Calculations on Mg<sub>9</sub>Sb<sub>2</sub>PN<sub>3</sub> (P4/mmm) with r2SCAN yield a bulk modulus K of 90 GPa.

With r2SCAN, we obtain for a (21-1)-oriented RbPb<sub>26</sub>Se<sub>26</sub>F surface (Cm) a surface energy per unit area of 0.3 J/m2.

With r2SCAN, we obtain for Mg<sub>8</sub>Hg<sub>4</sub>Ti<sub>8</sub>O<sub>11</sub> (P-3m1) an average volume per atom of 12 Å³/atom.

With r2SCAN, we obtain for ZrGa<sub>3</sub> (I4/mmm) a ΔH<sub>f</sub> of -0.5 eV per atom.

With r2SCAN+rVV10, we obtain for Na<sub>3</sub>Pr<sub>2</sub>YO<sub>6</sub> (C2/m) (remark: 4f levels left out) a calculated band gap of 4.6 eV.

With r2SCAN, we obtain for ZrAu<sub>2</sub> (I4/mmm) (NSP calculation) a G of 39.1 GPa and a Young modulus of 109 GPa.

With a fit to the RPA's screening (on r2SCAN's bands), we obtain for Cu<sub>3</sub>Be<sub>2</sub>B<sub>3</sub>Te<sub>8</sub> (P-4) a screening parameter μ of 1.25 Å⁻¹.

With r2SCAN, we obtain for Ce<sub>15</sub>BiO<sub>32</sub> (Im-3m) (remark: the magnetic order is undecided) a magnetization M of 0.0 μB per atom.

With r2SCAN, we obtain for a (041)-oriented LaY<sub>3</sub>Hf<sub>2</sub>Ta<sub>2</sub>N<sub>10</sub> surface (Pm) (remark: may be polar) a surface energy per unit area of 1.8 J/m2.

With HSE06, as a correction to r2SCAN+rVV10, we obtain for a (110)-oriented Ga<sub>2</sub>MoO<sub>6</sub> surface (P4<sub>2</sub>/mnm) an ionization energy (HSE06) of 8.58 eV and a depth of the HSE06 conduction band edge below the vacuum level at the most stable surface of 6.58 eV.

With r2SCAN, we obtain for Pt<sub>4</sub>AlGe<sub>3</sub> (Pm) a magnetization M of 0.0 μB per atom.

Calculations on the (0001) surface of Zr12O4N9 (R-3m) with r2SCAN yield a workfunction of 4.5 eV.

With r2SCAN+rVV10, we obtain for In<sub>4</sub>SnBi<sub>2</sub>Te (Cm) a magnetization M of 0.0 μB per atom.

With r2SCAN, we obtain for Cs<sub>4</sub>Rb<sub>8</sub>Cu<sub>12</sub>V<sub>7</sub>SbO<sub>32</sub> (R3m) a bulk modulus K of 25 GPa.

With r2SCAN+rVV10, we obtain for CsLiY2Ge2S6 (R-3) a density of 3.35 g/cm3 and a cohesive energy (E<sub>coh</sub>) of 4.57 eV per atom.

With r2SCAN+rVV10, we obtain for MgZnGa<sub>2</sub>Al<sub>2</sub>Te<sub>2</sub>Se<sub>6</sub> (P2) a density of 4.61 g/cm3, an energy above the convex hull of competing phases of 13 meV/atom and a cohesive energy (E<sub>coh</sub>) of 3.60 eV per atom.